First-principles data

At the r2SCAN meta-GGA level, an O atom (bonded to 1 Ga and 2 Zn; 3.33 Å from the defect) at an O vacancy holding two H (charge 0; as two H on metals; the missing O was bonded to 1 Ga and 2 Zn; nearest metals Ga at 1.8 Å, Zn at 2.0 Å, Zn at 2.8 Å, In at 2.9 Å and Ga at 3.7 Å) in low-density amorphous structure of InGaZnO4 at 4.75 grams per cubic centimetre (remark: such values missed their lab check; a learned potential made the glass) shows a ¹⁷O C_Q of 4.56 MHz and an asymmetry parameter η of the electric field gradient tensor of 0.73.